Computed values

- HfCoSi (F-43m): PBE bulk modulus 158 GPa
- Li2Al2Si3GeO12 (P1): rigid-ion Morse (force field) bulk modulus 143 GPa
- La2ScAlO6 (R-3): r2SCAN bulk modulus 183 GPa
- Hg2SSe (P3m1): PET-OMAD-S (machine-learned potential) bulk modulus 53 GPa